Formula	Symmetry	Case	Method	Result
Pb₀.₂₅Mn₀.₇₅Se	Fm-3m, cubic	statistically disordered mixed crystal	r2SCAN+rVV10	formation energy -0.79 eV/atom
SrCu2As2	I4/mmm	(001) surface, ending in half a plane of Sr over As	r²SCAN	outward relaxation of surface Sr atoms relative to the slab center -0.50 Å
Rb₂WCl₆(20-1) surface	C2/m, monoclinic	RbCl₃-terminated, with W beneath	r2SCAN+U+rVV10	outward relaxation of surface Cl atoms relative to the slab center 0.01 Å; outward relaxation of surface Rb atoms relative to the slab center -0.18 Å
Cd₄Te₃Se	R3m, rhombohedral	lithium replacing cadmium, on the 3a site, fractional coordinates 0, 0, 0	HSE06	(-/0) level relative to the valence band maximum 0.07 eV; (-/0) level's depth below the conduction band minimum 1.12 eV